First-principles data

Within vdW-DF2, CuO2Sn [P4mm] is found to have a mean atomic volume of 17.6 Å3/atom.

NaNbS3 [R3c] was studied in DFT-PBEsol, where its average electron effective mass equals 0.39 m0.

Sn2GeSi2 [Imm2] (+1.2% uniaxial strain along [100]) was studied in PET-OMAD-S (machine-learned potential), where its mean atomic volume equals 26.0 Å3/atom.

AlPS4 [P-42c] was studied in rev-vdW-DF2 (remark: without LO-TO splitting), where its top zone-centre optical mode equals 570 cm-1.

Within SevenNet-l3i5 (machine-learned potential), GaIn2Sb3 [P3m1] (under biaxial strain of +3% in the (10-10) plane) is found to have a mean atomic volume of 35.6 Å3/atom.

Cu3MgO4 [P-43m] (at p = 8 GPa) was studied in MS2, where its D(E) averaged from about 0.2 eV below to about 0.2 eV above E_F equals 0.520 states/eV per atom, its electron spin polarization in an energy window around E_F equals -87.07 % and its largest single-site spin moment (m_max) equals 0.645 μ_B.

NbVN2 [P-6] (-1.5% biaxial strain in the (0001) plane) was studied in revPBE, where its calculated band gap equals 0.00 eV.

HfN3TiV [C2/m] was studied in RPBE, where its net magnetic moment μ equals 0.18 μB per atom.

La2Al3In [Pmm2] (+2% biaxial strain in the (001) plane, other dimensions held) was studied in DFT-PBE, where its D(E) averaged from about 0.2 eV below to about 0.2 eV above E_F equals 0.544 states/eV per atom.

InTe [P-6m2] was studied in PBE+D3(BJ) (remark: doubtful: the gap is so narrow that the bands may be inverted), where its average electron effective mass equals 0.05 m0. As measured, InTe (tetragonal, I4/mcm) has an electron mass of 0.09 m_e.

SrAu5 [P6/mmm] (+1.5% uniaxial strain along [0001]) was studied in WC, where its D(E) averaged from about 0.2 eV below to about 0.2 eV above E_F equals 0.319 states/eV per atom.

Within DFT (r2SCAN), As4Ga3In2P [R3m] is found to have a mean atomic volume of 24.5 Å3/atom.